Calculated properties

At the r2SCAN meta-GGA level, Al in Si(001) under Sb at Δμ = −0.4 eV shows a clearing threshold in Δμ of -1.07 eV, an average surface stress of -0.260 N/m and a distance in Δμ to the closest phase boundary of 0.67 eV.